Simulation summary

* clean Cu(111) compared with amorphous SiO$_{2}$ with an OH density of 4.1 nm⁻², initial uptake of (cyclopentadienyl)tris(dimethylamido)hafnium after the inhibitor 1,3-dimethylimidazol-2-ylidene (100 Pa; a layer with a one-molecule gap in each cell wherever it stays, which leaves SiO2 with none), partial pressure of the precursor: 10 Pa: transition-state theory on r2SCAN+rVV10 (no better than guessing on published processes) (remark: this method missed its lab check on sticking probabilities; first steps on ideal surfaces, not a film's selectivity; one patch of a glass that a learned potential made; the slab has a lower form; this approach missed its lab check on selectivity; uptake on Cu(111) is rough; uptake on SiO2 may be too high) log10 of the uptake rate on Cu(111) over that on SiO2 (150 °C) -13.7, log10 of the uptake rate on Cu(111) over that on SiO2 (250 °C) -12.3, log10 of the uptake rate on Cu(111) over that on SiO2 (350 °C) -11.3